a thermal average over PBEsol's bands (fitted to HSE06's) predicts that H1 Se1 Y1 (P6_3/mmc) (carriers: holes) has a conductivity effective mass of holes from the HSE06 band structure of 0.270 mₑ.
PBEsol predicts that Al1 Nb2 Tc1 (Fm-3m) has a formation energy of -0.10 eV/atom.
r²SCAN+rVV10 predicts that Ga1 O1 Y1 (Cmcm) has a lowest plasma energy Ep over electric-field directions of 0.58 eV, a solar absorptivity of a planar surface of 48 %, a plasmonic FOM (−Re ε/Im ε) at 1064 nm of 3.66, an optical reflectivity at a wavelength of 1064 nm of 70 %, a visible light transmittance of a film 10 nm thick of 63 % and a reflectivity difference ΔR between polarisations at λ = 1064 nm of 68 points.
anisotropic Eliashberg theory in PBEsol predicts that Cd2 Pd2 Ra1 (I4/mmm) has an anisotropic Eliashberg Tc of 0.0 K.
r²SCAN+rVV10 predicts that Br6 Rb2 S1 (Fm-3m) has a mean atomic volume of 30.6 Å^3/atom.
r2SCAN gives hexagonal ZrP a width of the photon-energy interval showing hyperbolic behaviour of 0.00 eV, a chroma √(a*² + b*²) of 10, a CIELAB lightness of 76, an a* (redness/greenness) of 0.00, a yellowness (b*) of 10 and a lowest plasma energy Ep over electric-field directions of 2.49 eV.
r²SCAN+rVV10, averaged at 300 K gives Cd7 I2 Te6 (P-4m2) an avg. mh* of 0.83 mₑ.
r²SCAN+rVV10 predicts that Al1 Au1 Se2 (P-4m2) has a formation energy of -0.50 eV/atom.